Calculated properties

[r2SCAN+D3(BJ)] ZrPtS₃Se in Cm: hole conductivity effective mass (directional harmonic mean) = 0.932 m₀
[r2SCAN] Co₄P₆N₁₂O in I4̄3m (remark: not the ground state; doubtful): hole conductivity effective mass (directional harmonic mean) = 5.361 m₀
[r2SCAN] inverse perovskite Sr₃GeO in Pnma: hole conductivity effective mass (directional harmonic mean) = 0.194 m₀
[MVS] CuGa₂SbS₂ in I4̄m2 (remark: doubtful: the gap is so narrow that the bands may be inverted): hole conductivity effective mass (directional harmonic mean) = 0.283 m₀
[PBEsol] KScC2O6 in R-3, on the lattice of KTlC2O6 (remark: doubtful: two programs disagree under PBEsol): hole conductivity effective mass (directional harmonic mean) = 3.215 m₀
[r2SCAN+D3(BJ)] C₃H₅N₉ in P1̄, under biaxial strain of -1% in the (001) plane (remark: doubtful): hole conductivity effective mass (directional harmonic mean) = 5.362 m₀
[r2SCAN+D3(BJ)-ATM] Rb₂Li₄UO₆ in P3̄m1: hole conductivity effective mass (directional harmonic mean) = 1.837 m₀
[r2SCAN] InCu3Se2 in C2/m (remark: doubtful: the gap is so narrow that the bands may be inverted): hole conductivity effective mass (directional harmonic mean) = 0.447 m₀
[r2SCAN+D3(BJ)] Cs₂GaH₄F in P4/mmm: hole conductivity effective mass (directional harmonic mean) = 0.796 m₀
[mBJ] CsCa₂BiO₅ in Immm (remark: doubtful): hole conductivity effective mass (directional harmonic mean) = 2.304 m₀
[AK13] Ti₃Pt₂NiSi₃ in P3m1, -1% strain applied along the [112̄0] axis (remark: doubtful): hole conductivity effective mass (directional harmonic mean) = 0.983 m₀
[AK13] akimotoite (magnesium metasilicate), -4.5% [11̄00] uniaxial strain, lateral dimensions fixed: hole conductivity effective mass (directional harmonic mean) = 1.647 m₀
[BEEF-vdW] ScAuLiAl in F-43m (remark: doubtful: the gap is so narrow that the bands may be inverted): hole conductivity effective mass (directional harmonic mean) = 0.406 m₀
[PBEsol] HfO2 in P42/nmc, +1.6% uniaxial strain along [110], other dimensions held (remark: doubtful): hole conductivity effective mass (directional harmonic mean) = 1.531 m₀
[mBEEF] C₆H₁₄O₅ in C2 (remark: doubtful): hole conductivity effective mass (directional harmonic mean) = 2.551 m₀
[r2SCAN+D3(BJ)] C₅H₅ClIN in P2₁/m, -2.25% strain applied along the [001] axis: hole conductivity effective mass (directional harmonic mean) = 3.373 m₀
[PBEsol+D3] C₁₆F₈I₂ in P2₁/c, under 8 GPa: hole conductivity effective mass (directional harmonic mean) = 1.603 m₀
[MVS] sulvanite-type copper tantalum sulfide: hole conductivity effective mass (directional harmonic mean) = 0.838 m₀
[EV93] C₂HgN₂ in I4̄2d: hole conductivity effective mass (directional harmonic mean) = 2.586 m₀
[TASK] InGaB2N4 in P3m1: hole conductivity effective mass (directional harmonic mean) = 0.658 m₀, median ħω of optical transitions = 9.299 eV
[LDA] SrGe₂Br₆ in C2/m: hole conductivity effective mass (directional harmonic mean) = 1.021 m₀
[LDA] CuNCO in Cm, +3.6% [010] uniaxial strain, lateral dimensions fixed (remark: doubtful): hole conductivity effective mass (directional harmonic mean) = 3.353 m₀
[SCAN] C10H10O4S2 in P-1, at 4 GPa: hole conductivity effective mass (directional harmonic mean) = 1.214 m₀
[PBEsol] AgCuAl₂S₄ in I4̄2m: hole conductivity effective mass (directional harmonic mean) = 0.542 m₀